## Ti2Ir5Pt (Pbam)
DFT-r2SCAN results
principal EFG component Vzz at the Ti site: -0.16 ×10²¹ V/m²
titanium electric field gradient (EFG) asymmetry parameter: 0.96
Ti quadrupolar coupling constant CQ (absolute value): 0.978 MHz
highest nuclear quadrupole resonance frequency of titanium: 0.189 MHz

## MoO(HSO4)(SO4) (P2_1/c)
r²SCAN+U+rVV10 results
magnetic moment per atom: 0.00 μB/atom

## SrPd6Sb4 (P-6m2)
DFT-r2SCAN results
mean Sr Bader volume: 18.5 Å3
mean Pd Bader volume: 19.0 Å3
mean Sb Bader volume: 21.6 Å3

## Ti2WAl (P4/mmm)
DFT-r2SCAN results
remark: metallic, and in good metals electrons carry most of the heat
Wiedemann–Franz estimate of κe at T = 300 K: 29 W m-1 K-1
ratio of bulk to shear moduli (K/G): 1.92
longitudinal sound velocity vL: 5.72 km s⁻¹
transverse acoustic velocity: 3.17 km s⁻¹
average elastic wave velocity vm: 3.54 km s⁻¹
characteristic Debye temperature Θ: 417 K
amorphous limit of the lattice thermal conductivity: 1.1 W m-1 K-1

## Na2Sc2HfSe6 (C2/m)
r²SCAN+rVV10 results
E above hull: 5 meV atom⁻¹
cohesive energy per atom: 4.81 eV atom⁻¹
density: 4.91 g/cm³
energy of formation including the spin-orbit interaction: -1.758 eV atom⁻¹

## BaBr2·2H2O (C2/c)
DFT-r2SCAN results
me* (DOS): 0.35 m_0
NC (300 K): 5.3e+18 per cm³
energy difference between the first and second conduction bands: 1.18 eV
hole mass: 2.9 m_0
density-of-states mass md* for holes: 4.1 m_0
effective density of states in the valence band at 300 K: 2.1e+20 per cm³

## LaCo3Cu2 (P6/mmm)
DFT-r2SCAN results
imaginary part of the interband dielectric function at 0.5 eV: 44
imaginary part of the interband dielectric function at 0.75 eV: 33
imaginary part of the interband dielectric function at 1 eV: 32
imaginary part of the interband dielectric function at 1.25 eV: 33
imaginary part of the interband dielectric function at 1.5 eV: 27
imaginary part of the interband dielectric function at 2 eV: 29

## Mo3SCl7 (P3m1)
r²SCAN+U+rVV10 results
S quadrupolar coupling constant CQ (absolute value): 6.85 MHz
highest nuclear quadrupole resonance frequency of sulfur: 3.43 MHz

## Mn5Pt6Al (Cmmm)
DFT-r2SCAN results
N(EF): 0.26 per eV per atom

## TaCu3Zn2 (P4/mmm)
DFT-r2SCAN results
calculated band-gap energy (incl. SOC): 0.00 eV

## Sr3Co2O5Cl2 (Imm2)
r²SCAN+U results
hole effective mass along a: 0.62 m_0
effective mass of holes in the c direction: 2.1 m_0

## SrRhNpO6 (P-31c)
DFT-r2SCAN results
principal EFG component Vzz at the Sr site: -7.31 ×10²¹ V/m²
strontium electric field gradient (EFG) asymmetry parameter: 0.00
Sr quadrupolar coupling constant CQ (absolute value): 53.9 MHz
highest nuclear quadrupole resonance frequency of strontium: 8.98 MHz
principal EFG component Vzz at the Rh site: -3.96 ×10²¹ V/m²
rhodium electric field gradient (EFG) asymmetry parameter: 0.00

## Sc5Mg4Pt4 (I4/m)
DFT-r2SCAN results
minimum Mg–Pt interatomic distance: 2.67 Å
minimum Sc–Pt interatomic distance: 2.70 Å

## NiCu3Al4 (P4/mmm)
DFT-r2SCAN results
volume per atom: 12.6 Å3/atom

## CaCu(CO3)2 (P-1)
DFT-r2SCAN results
44 component of the elastic stiffness tensor in Voigt notation: 35.8 GPa
55 component of the elastic stiffness tensor in Voigt notation: 38.4 GPa
66 component of the elastic stiffness tensor in Voigt notation: 55.2 GPa
14 component of the elastic stiffness tensor in Voigt notation: -26.4 GPa
15 component of the elastic stiffness tensor in Voigt notation: 18.7 GPa
16 component of the elastic stiffness tensor in Voigt notation: -18.1 GPa

## K2Cr2TiSe6 (C2/m)
r²SCAN+rVV10 results
calculated smallest direct gap: 0.75 eV

## Ca2Au4In3 (Cmce)
DFT-r2SCAN results
principal EFG component Vzz at the Ca site: 1.69 ×10²¹ V/m²
calcium electric field gradient (EFG) asymmetry parameter: 0.53
Ca quadrupolar coupling constant CQ (absolute value): 1.66 MHz
highest nuclear quadrupole resonance frequency of calcium: 0.346 MHz

## Ba2ZnBiP (P2_1/m)
r²SCAN+rVV10 results
principal EFG component Vzz at the Zn site: 11.5 ×10²¹ V/m²
zinc electric field gradient (EFG) asymmetry parameter: 0.69
Zn quadrupolar coupling constant CQ (absolute value): 33.8 MHz
highest nuclear quadrupole resonance frequency of zinc: 9.41 MHz
principal EFG component Vzz at the Bi site: 24.7 ×10²¹ V/m²
bismuth electric field gradient (EFG) asymmetry parameter: 0.97

## Ca3V2Si4O14 (C2/c)
DFT-HSE06 results
calculated smallest direct gap: 3.17 eV

## PbBi4Te7 (P-3m1)
r²SCAN+rVV10 shifted to the HSE06 gap results
long-wavelength refractive index: 4.95
ε_inf: 24.5
optical constant n at 589 nm: 7.46
long-wavelength Δn: 0.180
birefringence at 589 nm: 1.033
threshold energy for direct absorption of 1 per micrometer: 1.11 eV

## C4H2Ag2O4 (P2_1/c)
r²SCAN+rVV10 results
m*h (24° off [10−1]): 3.0 m_0
hole effective mass along [010]: 3.3 m_0
m*h (17° off [101]): 4.3 m_0

## Na3FeSe3 (P2_1/c)
DFT-r2SCAN results
11 component of the elastic stiffness tensor in Voigt notation: 39.4 GPa
12 component of the elastic stiffness tensor in Voigt notation: 14.0 GPa
13 component of the elastic stiffness tensor in Voigt notation: 18.1 GPa
22 component of the elastic stiffness tensor in Voigt notation: 41.4 GPa
23 component of the elastic stiffness tensor in Voigt notation: 17.9 GPa
33 component of the elastic stiffness tensor in Voigt notation: 44.0 GPa

## Cs3La2ScSe6 (C2/m)
r²SCAN+rVV10 results
formation energy per atom: -2.00 eV atom⁻¹

## Li2NbO3 (Immm)
DFT-r2SCAN results
volume per atom: 9.1 Å3/atom

## Zr6ZnAs2 (P-62m)
DFT-r2SCAN results
remark: metallic, and in good metals electrons carry most of the heat
ratio of bulk to shear moduli (K/G): 1.76
longitudinal sound velocity vL: 5.58 km s⁻¹
transverse acoustic velocity: 3.17 km s⁻¹
average elastic wave velocity vm: 3.53 km s⁻¹
characteristic Debye temperature Θ: 386 K
amorphous limit of the lattice thermal conductivity: 0.90 W m-1 K-1

## Yb2Sn (P6_3/mmc)
DFT-r2SCAN results
K0: 45 GPa

## Sc4Pd15Sn (P4/mmm)
DFT-r2SCAN results
minimum Sc–Pd interatomic distance: 2.80 Å
NN Pd–Pd separation: 2.81 Å
minimum Pd–Sn interatomic distance: 2.82 Å

## Tl2ZnSnBr6 (R-3)
r²SCAN+rVV10 results
tin 5s band centre (filled states only, valence band top at zero): -5.10 eV
n(Sn 5p) per atom summed over filled states: 1.4
n(Br 4p) per atom summed over filled states: 5.4
bromine 4p band centre (filled states only, valence band top at zero): -2.38 eV

## CdCoPu2O8 (Cmmm)
DFT-HSE06 results
calculated smallest direct gap: 2.15 eV

## Cu4TeSe5 (Pmmn)
DFT-r2SCAN results
principal EFG component Vzz at the Te site: 26.1 ×10²¹ V/m²
tellurium electric field gradient (EFG) asymmetry parameter: 0.86

## La3ScSn2 (Immm)
DFT-r2SCAN results
N(EF): 0.71 per eV per atom

## C15H16N2OS (P2_1)
r²SCAN+rVV10 results
n(C 2p) per atom summed over filled states: 2.8
carbon 2p band centre (filled states only, valence band top at zero): -4.79 eV
n(H 1s) per atom summed over filled states: 0.7
hydrogen 1s band centre (filled states only, valence band top at zero): -5.26 eV
n(O 2p) per atom summed over filled states: 4.6
oxygen 2p band centre (filled states only, valence band top at zero): -3.84 eV